First-principles data

Task: estimate the r2SCAN+rVV10 result for Pb3Cd2S5 (I4/mmm) (remark: doubtful: it includes the strain energy of another functional's geometry).
Answer: formation energy -0.70 eV/atom